DFT results

Crystal, Space group, Case, Method, Result
trigonal Co6FePd, "P3m1, no. 156", "(11-20) face, 6.3 Å slab", PET-OMat-S (machine-learned potential), surface energy 2.2 J m⁻²
Ta5Mo, P-3m1, "W substituting for Mo, 1 in 6", DFT-HSE06, electronic density of states near the Fermi level (within about 0.4 eV) 0.860 states/eV per atom